Au2Cu3 (space group C2/m) by PET-OMat-S (machine-learned potential) => formation enthalpy -0.03 eV per atom
orthorhombic Mo2SSe3 (space group Pmn2_1) by PBE+D3(BJ) => formation enthalpy -0.76 eV per atom
triclinic ScLuSiGeO7 (space group P1) by DFT-PBE (remark: doubtful: it includes the strain energy of another functional's geometry) => formation enthalpy -2.81 eV per atom
tetragonal InSc2YN4 (space group I-4m2) by DFT-PBEsol => formation enthalpy -1.42 eV per atom
monoclinic VTiSi4 (space group P2/c) by DFT (LDA) => formation enthalpy -0.60 eV per atom
monoclinic ZrHf3S5Se3 (space group Pm), sheet, 1-layer-thick film by PBE+D3(BJ) => formation enthalpy -1.46 eV per atom
monoclinic SnHfS2Se2 (space group Pm) by r2SCAN+rVV10 (remark: doubtful: it includes the strain energy of another functional's geometry) => formation enthalpy -1.06 eV per atom
beta-Li2SO4 (space group P21/c) by r2SCAN+rVV10 (remark: doubtful: it includes the strain energy of another functional's geometry) => formation enthalpy -2.14 eV per atom; vs measured: formation enthalpy = -1434.4 kJ/mol (II)
monoclinic PtHfSe4 (space group C2/m), sheet, 1-layer-thick film by PET-MAD-S 1.6+D3(BJ) (machine-learned potential) => formation enthalpy -0.88 eV per atom
rhombohedral Fe2BiLaO6 (space group R3) by DFT-PBEsol => formation enthalpy -1.90 eV per atom
monoclinic P2S3 (space group C2/m) by PBE+D3(BJ) => formation enthalpy -0.15 eV per atom; vs measured: P2S3 (phase not stated): formation enthalpy = -19.2 kcal/mol (298 K)
trigonal Ni3PtGeSi (space group P3m1) by PW91 (remark: doubtful: it includes the strain energy of another functional's geometry) => formation enthalpy -0.32 eV per atom
tetragonal Al3As2Bi (space group I-4m2) by DFT-PBEsol => formation enthalpy -0.21 eV per atom
3C-SiC by DFT-PBE => formation enthalpy -0.27 eV per atom; vs measured: formation enthalpy = -65.3 kJ/mol, or -0.338 eV/atom (cubic, beta, 298.15 K)
monoclinic Zn6CdMgO8 (space group Cm) by SevenNet-0 (machine-learned potential) => formation enthalpy -1.55 eV per atom
tetragonal LuB2C2 (space group P4/mbm) by DFT (LDA) => formation enthalpy -0.46 eV per atom
orthorhombic Ta3HfSe3O5 (space group Pmm2) by DFT-r2SCAN (remark: doubtful: it includes the strain energy of another functional's geometry) => formation enthalpy -2.09 eV per atom
CdInAlS4 (space group R3m) by PET-MAD-S 1.6+D3(BJ) (machine-learned potential) => formation enthalpy -0.97 eV per atom
rhombohedral Al2BiScO6 (space group R3) by DFT-PBE => formation enthalpy -2.62 eV per atom
moganite (SiO2) (space group C2/c) by DFT-PBEsol => formation enthalpy -2.88 eV per atom; vs measured: SiO2 (phase not stated): formation enthalpy = -3.144 eV/atom (298 K, rotating bomb calorimetry)
orthorhombic ZnCd4Te5 (space group Imm2) by DFT-PBE => formation enthalpy -0.46 eV per atom
rhombohedral GeSb2Se4 (space group R3m), sheet, 1-layer-thick film by rev-vdW-DF2 => formation enthalpy -0.20 eV per atom
orthorhombic Al2GaIn5P8 (space group Fmm2) by DFT-PBE => formation enthalpy -0.35 eV per atom
rhombohedral Hf3Se5Te (space group R3) by PBE+D3(BJ) => formation enthalpy -1.24 eV per atom